r2SCAN+rVV10 run on TmOCl (space group R-3m) finished: hole mass (in the ab plane) = 3.3 m_e, hole mass (along c) = 1.7 m_e
r2SCAN+U run on NpMo2O6 (space group P4_2/mnm) finished: plasma frequency = 1.16 eV, rms Fermi velocity = 1.83 ×10⁵ m/s, resistivity times mean free path = 73.0 ×10⁻¹⁶ Ω m², lowest plasma frequency = 1.12 eV, highest plasma frequency = 1.25 eV, resistivity times mean free path along best axis = 53.9 ×10⁻¹⁶ Ω m²
r2SCAN+rVV10 run on C15H13Br2CoN5S (space group P-1) finished: formation energy = 0.03 eV per atom
r2SCAN+rVV10 shifted to the HSE06 gap run on KNpPuCl6 (space group P-31c) finished: refractive index at long wavelengths = 1.98, electronic permittivity = 3.90, refractive index at 589 nm = 1.74, birefringence at long wavelengths = 0.513, birefringence at 589 nm = 0.447, onset of direct absorption at 1 per μm = 1.43 eV